We ran HISS on La3AuZn2(110) (P4/mmm, tetragonal) (d_slab = 7.9 Å) (remark: doubtful: it includes the strain energy of another functional's geometry) and found that its surface energy is 0.89 J/m².

When CaLa2Pt2(100) (P4/mbm, tetragonal) (d_slab = 7.9 Å) is calculated with DFT (PBEsol), the surface energy is 0.83 J/m².